Simulation summary

At the DD-r2SCAN level, a rhodium interstitial in GaAs (total magnetic moment 2 μB for q = +1 and 1 μB for q = 0) (remark: such values missed their lab check) shows an emission linewidth at 0 K for electron capture by the +1 charge state of 0.08 eV and a photoluminescence linewidth at 0 K for recombination of a valence-band hole with the defect in charge state 0 of 0.13 eV.

According to HISS, the lanthanum-vacancy pair (La_Al–V_O) in alpha-Al₂O₃ (space group R3̄c) (total magnetic moment 1 μB for q = +1 and 0 μB for q = 0) (remark: such values missed their lab check) has an emission linewidth at 0 K for electron capture by the +1 charge state of 0.71 eV and a photoluminescence linewidth at 0 K for recombination of a valence-band hole with the defect in charge state 0 of 0.73 eV.

At the HSE level, platinum incorporated on the gallium sublattice in GaP (total magnetic moment 2 μB for q = +1 and 3 μB for q = 0) (remark: the spin is unsure; such values missed their lab check) shows an emission linewidth at 0 K for electron capture by the +1 charge state of 0.14 eV and a photoluminescence linewidth at 0 K for recombination of a valence-band hole with the defect in charge state 0 of 0.12 eV.

At the HISS level, iron incorporated on the aluminum sublattice in AlN (total magnetic moment 5 μB for q = 0 and 4 μB for q = -1) (remark: such values missed their lab check) shows an emission linewidth at 0 K for electron capture by the 0 charge state of 0.62 eV and a photoluminescence linewidth at 0 K for recombination of a valence-band hole with the defect in charge state -1 of 0.62 eV.

At the HSE level, the scandium-vacancy pair (Sc_Hf–V_O) in ordered Hf₀.₅Zr₀.₅O₂ (space group Pc) (2Hf+1Zr-coordinated O site (mean 2.11 Å), net spin polarization 1 μB in the 0 charge state and 0 μB in the -1 charge state, -1 state taken in its metastable configuration) (remark: the host also self-traps holes; such values missed their lab check) shows a photoluminescence linewidth at 0 K for recombination of a valence-band hole with the defect in charge state -1 of 0.50 eV.

At the HSE level, zinc incorporated on the silicon sublattice in 4H-SiC (h configuration on the Si sublattice, M(q = +1) = 3 μ_B, M(q = 0) = 2 μ_B) (remark: the spin is unsure; such values missed their lab check) shows an emission linewidth at 0 K for electron capture by the +1 charge state of 0.36 eV.

At the DD-r2SCAN level, nickel incorporated on the magnesium sublattice in MgO (total magnetic moment 1 μB for q = +1 and 2 μB for q = 0) (remark: such values missed their lab check) shows an emission linewidth at 0 K for electron capture by the +1 charge state of 0.84 eV.

According to r²SCAN, vanadium (V, which isn't a vacancy) on Hf's site in HfSiO4 (space group I41/amd) (net spin 1 μB at charge 0 and 2 μB at charge -1) (remark: such values missed their lab check) has a photoluminescence linewidth at 0 K for recombination of a valence-band hole with the defect in charge state -1 of 0.50 eV.

At the r²SCAN level, Pt on Zr's site in monoclinic ZrO2 (space group P21/c) (net spin 1 μB at charge -1 and 0 μB at charge -2, in a metastable form at charge -1) (remark: one charge is never the lowest (negative U); such values missed their lab check) shows an emission linewidth at 0 K for electron capture by the -1 charge state of 0.48 eV.

At the HSE level, the nitrogen-fluorine pair (N_O–Fᵢ) in alpha-quartz SiO₂ (space group P3₂21) (total magnetic moment 1 μB for q = +1 and 0 μB for q = 0) (remark: such values missed their lab check) shows an emission linewidth at 0 K for electron capture by the +1 charge state of 0.77 eV.

According to r²SCAN, carbon incorporated on the oxygen sublattice in ferroelectric orthorhombic HfO₂ (O site, CN = 4 (Hf), d_avg = 2.18 Å, M = 0 μB (q = +2), 1 μB (q = +1), metastable at q = +2) (remark: such values missed their lab check) has an emission linewidth at 0 K for electron capture by the +2 charge state of 0.54 eV.

According to HISS, the germanium-selenium pair (Ge_Si–Se_Si) in Si (total magnetic moment 0 μB for q = +2 and 1 μB for q = +1) (remark: such values missed their lab check) has an emission linewidth at 0 K for electron capture by the +2 charge state of 0.06 eV and a photoluminescence linewidth at 0 K for recombination of a valence-band hole with the defect in charge state +1 of 0.07 eV.

According to r²SCAN, P on Si's site next to a vacancy of N in beta-Si3N4 (space group P63/m) (on the N site with 3 Si neighbours at a mean 1.74 Å, net spin 0 μB at charge -2 and 1 μB at charge -3) (remark: it has rearranged away from the named sites; such values missed their lab check) has a photoluminescence linewidth at 0 K for recombination of a valence-band hole with the defect in charge state -3 of 0.41 eV.

At the DD-r2SCAN level, the tungsten-zinc pair (W_In–Zn_Ga) in InGaZnO₄ (space group P2/m) (with an ordered cation distribution, In sublattice site surrounded by 6 O at 2.19 Å on average, net spin moment 0 μB when the charge is +2 and 1 μB when it is +1) (remark: such values missed their lab check) shows a photoluminescence linewidth at 0 K for recombination of a valence-band hole with the defect in charge state +1 of 0.37 eV.

According to r²SCAN, the phosphorus-hydrogen pair (P_N–Hᵢ) in GaN (total magnetic moment 1 μB for q = 0 and 0 μB for q = -1, metastable configuration at q = -1) (remark: one charge is never the lowest (negative U); such values missed their lab check) has a photoluminescence linewidth at 0 K for recombination of a valence-band hole with the defect in charge state -1 of 0.41 eV.

According to r²SCAN, rhenium incorporated on the cadmium sublattice in CdTe (total magnetic moment 0 μB for q = +1 and 1 μB for q = 0, metastable configuration at q = 0) (remark: a lower electronic state was found; such values missed their lab check) has a photoluminescence linewidth at 0 K for recombination of a valence-band hole with the defect in charge state 0 of 0.11 eV.

At the DD-r2SCAN level, arsenic incorporated on the germanium sublattice in rutile GeO₂ (total magnetic moment 1 μB for q = 0 and 0 μB for q = -1) (remark: one charge is never the lowest (negative U); such values missed their lab check) shows a photoluminescence linewidth at 0 K for recombination of a valence-band hole with the defect in charge state -1 of 0.69 eV.

At the DD-r2SCAN level, antisite indium on the phosphorus sublattice in InP (total magnetic moment 1 μB for q = -1 and 0 μB for q = -2) (remark: such values missed their lab check) shows a photoluminescence linewidth at 0 K for recombination of a valence-band hole with the defect in charge state -2 of 0.13 eV.